{"compound": "orthorhombic Nb5B6", "space_group": "Cmmm", "system": "r2SCAN structure, axes a < c < b", "method": "LAK", "specific Sharvin conductance, (111) plane [×10¹⁵ S/m²]": 0.584}
{"compound": "GaEt3 adsorbed on bare TiN(111), ending in Ti", "system": "coverage 1.08 per nm², intact", "method": "vdW-DF2", "remark": "the same calculation in r2SCAN+rVV10 missed its lab check; at best metastable, as a reacted form is lower in r2SCAN+rVV10", "adsorption energy (negative if bound) [eV]": -1.60}
{"compound": "the reaction CH3CH(CH3)CH(CH3)CH3* → CH3CH(CH3)C(CH3)CH3* + H* on Ru(10-11)", "method": "harmonic transition-state theory on optB88-vdW//rev-vdW-DF2", "remark": "the same calculation in rev-vdW-DF2 missed its lab check on barriers", "log10(kf/s⁻¹) at 200 °C": 4.1, "log10(kf/s⁻¹) at 300 °C": 5.5, "log10(kf/s⁻¹) at 400 °C": 6.5, "log10(k_rev/s⁻¹) at 300 °C, per site at unit coverages": 6.0, "log10 of the reactive sticking coefficient at 300 °C": -2.9}
{"compound": "surface reaction MoO2F_ads → MoO2_ads + F_ads on Mo(110) with 7.1 × 10¹⁴ cm⁻² of preadsorbed C", "system": "1.12 nm² cell", "method": "optB88-vdW//rev-vdW-DF2", "remark": "the same calculation in rev-vdW-DF2 missed its lab check on clean surfaces' barriers; the surface itself rearranges; the layer has a lower arrangement that the search missed; the barrier may be too high, as the path starts above the reactants' lowest state; the search may have missed a lower arrangement of the layer; may include a further rebuilding of the surface; DFT didn't follow the whole path", "Ea from the adsorbed reactant [eV]": 0.66}
{"compound": "gaseous Ru(dmae)⁺", "system": "triplet, cation of: (2-dimethylaminoethoxo)ruthenium", "method": "B2GP-PLYP-D3(BJ)//ωB97X-D3(BJ)", "remark": "the singlet is spin-contaminated, so the true gap is probably about twice this", "ΔE_elec(singlet − triplet) [eV]": 0.36}
{"compound": "clean (2×1)-reconstructed Si0.5Ge0.5(001) under −2.0% epitaxial strain, matched to Si", "system": "reaction SiH3CH3(g) → SiH2CH3* + H* (dissociative adsorption) at the two atoms of one dimer (bare Si and bare Si), 2.36 nm² cell", "method": "transition-state theory on r2SCAN+rVV10", "remark": "this method missed its lab check on barriers; one random arrangement of the alloy", "log10(rate/s⁻¹) per free site from the gas at 1 Torr, 400 °C": 2.8, "log10(rate/s⁻¹) per free site from the gas at 1 Torr, 600 °C": 2.6, "log10(rate/s⁻¹) per free site from the gas at 1 Torr, 800 °C": 2.5, "log10(rate/s⁻¹) per free site from the gas at 1 Torr, 1000 °C": 2.5, "log10 k (s⁻¹) for barrier crossing from the adsorbed state, 400 °C": 9.8, "log10 k (s⁻¹) for barrier crossing from the adsorbed state, 600 °C": 10.3}
{"compound": "amorphous InGaZnO4", "system": "O atom (bonded to 3 In and 1 Ga at 1.91 to 2.40 Å), defect-free, quenched sample 8", "method": "HSE06 on r2SCAN geometries", "remark": "such values missed their lab check; a learned potential made the glass", "C_Q(¹⁷O) [MHz]": 4.00}
{"compound": "the Σ83 (735)[11-2] symmetric tilt grain boundary in rock-salt TaC", "method": "DFT (PBEsol)", "remark": "not checked against measurements", "grain boundary energy [J/m²]": 2.539}
{"compound": "the second intermediate in the aqueous cleavage of the Ge-H bond of Ge(SiH3)(OH)2-H (a cluster model of SiGe) by F⁻", "system": "3 further explicit waters, etchant at 1 mol/L, associative path; at this point: with the bond broken and a new group on the center", "method": "B3LYP-D4/C-PCM", "distance between the central Ge and the leaving H [angstrom]": 3.517, "Ge-F bond length (entering group) [angstrom]": 1.824, "angle θ between the newly formed bond and the bond to the leaving group (LG) [deg]": 86}
{"compound": "gas-phase reaction RuCpCl(CO)2 → RuCp(CO)2 + Cl", "method": "ωB97M-V//PBE0-D3(BJ) in PySCF", "remark": "not checked against measurements", "bond dissociation enthalpy (BDE) at 298 K [kJ mol⁻¹]": 329.6}
{"compound": "scission of chemisorbed Ni(CO) into adsorbed Ni and adsorbed CO on Si-terminated NiSi2(111)", "method": "r2SCAN+rVV10//rev-vdW-DF2", "remark": "this method puts whole depositions too far uphill", "ΔEr (each adsorbed species calculated separately) [eV]": 1.35}
{"compound": "amorphous InGaZnO_x (In/Ga/Zn molar ratio 5/1/6)", "system": "O atom (bonded to 4 In; 3.67 Å from the defect) at interstitial H (charge +1; as a hydroxyl; nearest metals Zn at 2.6 Å, Zn at 2.6 Å, In at 2.6 Å, Zn at 2.8 Å and Zn at 2.8 Å)", "method": "r2SCAN meta-GGA", "remark": "such values missed their lab check; a learned potential made the glass; includes a lasting rearrangement of the glass", "C_Q(¹⁷O) [MHz]": -2.35, "quadrupolar asymmetry": 0.55}
{"compound": "wurtzite AlN", "space_group": "P6_3mc", "system": "germanium-nitrogen pair (Ge_Al–N_i), charge -2", "method": "r2SCAN meta-GGA", "remark": "such values missed their lab check, which had only other elements", "mean initial-state Al 2p binding energy shift of 2 atoms at 2.3 Å from the defect centre, relative to the pristine crystal [eV]": -0.73, "mean initial-state Al 2p binding energy shift of 2 atoms at 2.5 Å from the defect centre, relative to the pristine crystal [eV]": -1.27, "defect-induced change in the 2p binding energy of one aluminum atom 3.5 Å from the center of the defect (initial-state model, relative to the perfect crystal) [eV]": -1.48, "defect-induced change in the 2p binding energy of one aluminum atom 3.6 Å from the center of the defect (initial-state model, relative to the perfect crystal) [eV]": -1.00, "defect-induced change in the 2p binding energy of one aluminum atom 3.9 Å from the center of the defect (initial-state model, relative to the perfect crystal) [eV]": -0.32}
{"compound": "β-Si3N4", "space_group": "P6_3/m", "system": "nitrogen self-interstitial, charge +2, spin 1/2, about Cs symmetry, nucleus: N with 3 Si at 1.67 to 1.73 Å, 3.67 Å from the atom with the most spin", "method": "HSE06 hybrid DFT", "isotropic hyperfine parameter A_iso of ¹⁴N [MHz]": 3.90, "b(¹⁴N) in A∥ = a + 2b [MHz]": 1.35, "quadrupolar coupling constant CQ for nitrogen-14 [MHz]": -2.15, "η_EFG": 0.16, "spin-up minus spin-down electron count in the atom's Voronoi cell [electrons]": 0.022, "integrated s spin density inside the atomic PAW sphere [electrons]": 0.002}
{"compound": "vacancy-compensated Fe-doped Pca2₁ ZrO2, Fe on 6.25% of cation sites and vacancies on 1.56% of O sites", "system": "stress-free, one quasi-random Zr30Fe2O63 cell", "method": "r2SCAN meta-GGA", "remark": "not checked against measurements", "a [angstrom]": 5.275, "cell length b [angstrom]": 5.060, "lattice constant c [angstrom]": 5.095}
{"compound": "Mn on the Ni site at the Σ3 (112)[1-10] symmetric tilt grain boundary of CsCl-type NiAl", "system": "2.49 solute atoms per nm²", "method": "LDA + Landauer transport", "remark": "the same calculation in r2SCAN missed its lab check on pure metals' clean boundaries; what a magnetic solute adds depends strongly on the functional; may not be converged", "impurity-induced excess boundary resistance (resistance × area) [fΩ m²]": 0.249, "ASR (area-specific resistance) [fΩ m²]": 0.522, "average reflection probability R [%]": 35.4, "specific Landauer conductance (per unit area) [×10¹⁵ S/m²]": 0.6788}
{"compound": "cubic AlPd", "space_group": "P2_13", "system": "aluminum vacancy", "method": "r2SCAN + transition-state theory with r2SCAN vibrations", "remark": "this method missed its lab check on diffusion in compounds", "base-10 logarithm of the defect diffusivity in cm²/s at 300 °C": -10.7}
{"compound": "gas-phase reaction Ag(tfac) → Ag + tfac", "system": "tfac: trifluoroacetylacetonato", "method": "PBE0-D3(BJ)", "Ag-O bond length to the leaving ligand in the reactant [angstrom]": 2.186, "total Mayer-Wiberg bond order to the leaving ligand": 0.46, "Bader fragment charge of the leaving ligand before dissociation [e]": -0.73, "electronic dissociation energy to frozen fragments [kJ mol⁻¹]": 296}
{"compound": "YRu2Ge2", "space_group": "I4/mmm", "system": "r2SCAN structure", "method": "HSE06 hybrid DFT", "specific Sharvin conductance, (001) plane [×10¹⁵ S/m²]": 0.591, "specific Sharvin conductance, (100) plane [×10¹⁵ S/m²]": 0.415, "specific Sharvin conductance, (110) plane [×10¹⁵ S/m²]": 0.403, "specific Sharvin conductance, (101) plane [×10¹⁵ S/m²]": 0.453, "specific Sharvin conductance, (111) plane [×10¹⁵ S/m²]": 0.411}
{"compound": "Hf0.5Zr0.5O2 in the tetragonal P42/nmc structure with Ga replacing 12.5% of the cations, charge-balanced by vacancies on 3.12% of the O sites", "system": "stress-free, one quasi-random Hf14Zr14Ga4O62 cell", "method": "r2SCAN+rVV10", "remark": "the tetragonal cell is distorted, and is tetragonal only on average", "unit-cell volume per cation site [Å^3]": 32.88}
{"compound": "amorphous SiO2 film surface with an areal OH density of 4.1/nm²", "system": "reaction [C4H7O2]* + MoCl5 → Cl* + [C4H7O2]MoCl4 at a full inhibitor layer of butanoic acid (bound by nPrCOOH + OH* → C4H7O2* + H2O; 3.4 per nm²), 1.45 nm² cell", "method": "r2SCAN+rVV10", "remark": "not checked against measurements; one patch of a glass that a learned potential made; the slab has a lower form", "reaction energy to the adsorbed products, relative to the separated reactants [eV]": -1.00}
{"compound": "H2 adsorbed on Co/Si-terminated CoSi2(110)", "method": "optB88-vdW//rev-vdW-DF2", "remark": "the same calculation in rev-vdW-DF2 missed its lab check on binding energies", "harmonic free energy of adsorption at 10 Pa and 200 °C [eV]": 0.64, "harmonic free energy of adsorption at 10 Pa and 300 °C [eV]": 0.84, "harmonic free energy of adsorption at 10 Pa and 400 °C [eV]": 1.04}
{"compound": "hexagonal CuCaP", "space_group": "P6_3/mmc", "system": "r2SCAN structure", "method": "r2SCAN + Boltzmann transport with a constant mean free path", "remark": "not checked against measurements; its Fermi surface is small, so slight doping could change this greatly; it has a gap, or nearly one, in some functional, so may be no metal", "three-axis-averaged transverse orbital Δρ/ρ(0) at Bℓ = 100 T nm (ℓ the mean free path) [%]": 4.2, "three-axis-averaged transverse orbital Δρ/ρ(0) at Bℓ = 1000 T nm (ℓ the mean free path) [%]": 250, "orbital Δρ∥/ρ0 averaged over three axes at Bℓ = 100 T·nm [%]": 0.15, "orbital Δρ∥/ρ0 averaged over three axes at Bℓ = 1000 T·nm [%]": 2.2}
{"compound": "InAs (F-43m) with Mg replacing 3.12% of the In atoms (5.6×10²⁰ cm⁻³)", "system": "periodic array of neutral dopants, at the undoped r2SCAN+rVV10 lattice, no spin-orbit coupling", "method": "LAK on r2SCAN geometries", "remark": "the same calculation in HSE06 missed its lab check", "increase in the optical absorption threshold energy [eV]": 0.409, "optical m* for p-type carriers [m₀]": 0.505, "intraband plasma frequency [eV]": 1.23}